First-principles data

formula	case	functional	remark	intensity-weighted harmonic frequency ΣI_iω_i/ΣI_i [cm^-1]
(101) surface of α-cristobalite SiO2 with 4.9 Q³ silanols/nm²	band of the bend of CH bonded to two C and Ru (the 5th highest in wavenumber of 6 such; 2 modes per cell) at the reacting site after the step O-H* + RuCpEt(CO)2 → O-Ru(C5H5)(CO)2* + C2H6, 1.6 nm² cell	GGA-PBEsol	such values missed their lab check in r2SCAN+rVV10; the product may have lower forms	921